{"formula": "initially bare (110)-oriented rutile SnO2 after a surface uptake of 1.6 × 10¹⁴ HBr/cm²", "case": "1.29 nm² surface cell", "xc": "r2SCAN+rVV10", "remark": "sensitive to the slab's thickness", "nbb,broken per simulation cell": 0}
{"formula": "hydroxylated α-Al2O3(1-102), with 4.1 terminal OH and 4.1 bridging OH per nm², after replacing 5.8 OH per nm² by Br", "case": "1.22 nm² cell", "xc": "r2SCAN+rVV10", "remark": "a rebuilt layer, which a real surface needn't reach; the starting surface has a lower form", "nbb,broken per simulation cell": 1}
{"formula": "Ge(100) 2×1 with both atoms of every dimer bearing one H, and F in place of 1.6 H per nm²", "case": "1.28 nm² surface cell", "xc": "r2SCAN+rVV10", "nbb,broken per simulation cell": 0}
{"formula": "initially bare Rh(111), after adsorbing 24.1 H per nm²", "case": "0.75 nm² cell", "xc": "r2SCAN+rVV10", "remark": "a rebuilt layer, which a real surface needn't reach; r2SCAN+rVV10's magnetism here may be an artefact", "nbb,broken per simulation cell": 6}
{"formula": "fluorinated bixbyite Y2O3(111) (3.1 bridging F/nm²) after adsorption of 4.1 HF/nm²", "case": "1.94 nm² surface cell", "xc": "r2SCAN+rVV10", "remark": "a rebuilt layer, which a real surface needn't reach", "nbb,broken per simulation cell": 2}
{"formula": "initially bare tetragonal SrTiO3(001), TiO2-ended, after replacing 2.5 O per nm² by S", "case": "1.21 nm² cell", "xc": "r2SCAN+rVV10", "remark": "a rebuilt layer, which a real surface needn't reach", "nbb,broken per simulation cell": 18}
{"formula": "a rearranged form of amorphous Ta2O5 with OH, after adsorbing 3.1 HCl per nm²", "case": "1.27 nm² cell", "xc": "r2SCAN+rVV10", "remark": "one patch of a glass that a learned potential made; the starting surface has a lower form", "nbb,broken per simulation cell": 0}
{"formula": "AlN (10-10) slab with every top Al bonded to one OH and every top N to one H, after swapping 1.1 OH/nm² for Br", "case": "0.93 nm² surface cell", "xc": "r2SCAN+rVV10", "remark": "the starting surface has a lower form", "nbb,broken per simulation cell": 0}
{"formula": "rearranged model of F-containing a-HfO2 with HF adsorbed at an areal density of 5.0 nm⁻²", "case": "1.20 nm² surface cell", "xc": "r2SCAN+rVV10", "remark": "a rebuilt layer, which a real surface needn't reach; one patch of a glass that a learned potential made", "nbb,broken per simulation cell": 8}
{"formula": "initially bare InP(110), after adsorbing 2.0 O per nm²", "case": "1.47 nm² cell", "xc": "r2SCAN+rVV10", "remark": "a rebuilt layer, which a real surface needn't reach", "nbb,broken per simulation cell": 3}
{"formula": "Cl/Pd(100) with 3.3 Cl atoms nm⁻² adsorbed on the originally clean surface", "case": "1.21 nm² surface cell", "xc": "r2SCAN+rVV10", "remark": "its electronic state is in doubt; r2SCAN+rVV10's magnetism here may be an artefact", "nbb,broken per simulation cell": 0}
{"formula": "initially bare NbN(100), after replacing 5.2 N per nm² by 3 F each", "case": "0.78 nm² surface cell", "xc": "r2SCAN+rVV10", "remark": "a rebuilt layer, which a real surface needn't reach; the slab may be too thin", "nbb,broken per simulation cell": 6}